Formula; Space group; System; Functional; Result
cubic double perovskite Ba2MgWO6; -; temperature: 300; r2SCAN+U; "relative weight of four-phonon processes in the scattering of heat-conducting phonons at 300 K (r2SCAN+U Boltzmann transport) 6 %; r2SCAN+U BTE phonon MFP at 50% thermal conductivity accumulation at 300 K 37.7 nm"
Mn2F5; P-1; temperature: 300; r2SCAN+U; "relative weight of four-phonon processes in the scattering of heat-conducting phonons at 300 K (r2SCAN+U Boltzmann transport) 25 %; r2SCAN+U BTE phonon MFP at 50% thermal conductivity accumulation at 300 K 2.6 nm"
delafossite AgCoO2; R-3m; temperature: 300; r2SCAN+U; "relative weight of four-phonon processes in the scattering of heat-conducting phonons at 300 K (r2SCAN+U Boltzmann transport) 10 %; r2SCAN+U BTE phonon MFP at 50% thermal conductivity accumulation at 300 K 101.1 nm; enhancement of lattice thermal conductivity by isotopic purification at 300 K (r2SCAN+U) 1.4 %"